Calculated properties

Ag2GeTeS2 (Cmc21, No. 36) by Meep, on r2SCAN+rVV10 with the gap of HSE06 → efficiency of a flat lens's zone at 532 nm 10 %